Calculated properties

* SnMoSe3Te, sheet: optB88-vdW (remark: doubtful: it includes the strain energy of another functional's geometry) E_form -0.06 eV/atom